Computed values

## substitutional La_Al in the a-Al2O3-based stack between TiN(001) electrodes, O excess 5.2 nm⁻², interface #1, 6.3 Å from the electrode's outermost atomic layer, in amorphous Al2O3, CN = 6 (O), 8.6×10¹³/cm²
r2SCAN results
remark: one site in one model
defect charge q for the Fermi level at that of the electrode: 0.00 e
defect-induced gain in Bader electrons of the electrode: 0.09
QTAIM atomic charge of La: 2.09 e
nearest-neighbor distance of the La atom, to O: 2.220 angstrom

## Ti-for-Hf substitution in a monoclinic HfO2(001) stack with Ti3AlC(001) electrodes on both sides, N = 7.5×10¹³ cm⁻², m-HfO2 site coordinated to 7 O, 8.4 Å from the electrode's outermost plane at interface 2
LAK results
remark: one site in one model
defect charge q for the Fermi level at that of the electrode: -1 e
defect-induced gain in Bader electrons of the electrode: -0.17
QTAIM atomic charge of Ti: 2.08 e